First-principles data

PBEsol predicts that Ba<sub>3</sub>Tl<sub>2</sub>O<sub>5</sub>Se (space group #123) has a softest optical mode frequency at q = 0 (negative if unstable) of -98.52 cm^-1. rVV10 gives Co<sub>2</sub>CrTe<sub>4</sub> (space group #111) (remark: not the ground state) a bulk modulus of 26 GPa.